Computed values

tetragonal Ti3MnFe2 in P4/mmm | DFT-r2SCAN | DOS near EF (about ±0.4 eV) 0.457 states/eV per atom | spin polarization P close to the Fermi level -49.61 % | largest on-site spin moment 1.477 Bohr magnetons
trigonal Y3Pd2In3 in P31m, neutral Y on the In site (Y_In), calculated in a cell of 24 atoms | DFT-PBEsol | DOS near EF (about ±0.4 eV) 0.598 states/eV per atom
orthorhombic Mg2La3Pt2AuIn in Amm2 | DFT-PBEsol | DOS near EF (about ±0.4 eV) 0.689 states/eV per atom
hexagonal Mg5ZnGa2 in P63/mmc, Li at the Mg position (Li_Mg) (4-fold site), 1/30 substitution | r²SCAN+SOC | DOS near EF (about ±0.4 eV) 0.249 states/eV per atom
Sc2ZrGaN in P4/mmm, neutral N interstitial, 40-atom cell | DFT-HSE06 | DOS near EF (about ±0.4 eV) 0.388 states/eV per atom
tetragonal SrCuO2, Br at the O position (Br_O), 1/16 substitution | DFT-r2SCAN | DOS near EF (about ±0.4 eV) 0.171 states/eV per atom
tetragonal Sr2Pt4Ga3Sn in P-4m2 | r²SCAN+SOC | DOS near EF (about ±0.4 eV) 0.473 states/eV per atom
tetragonal BaPtIn5 in P4/mmm, neutral Pt vacancy defect (Vac_Pt), calculated in a cell of 28 atoms | HISS | DOS near EF (about ±0.4 eV) 0.336 states/eV per atom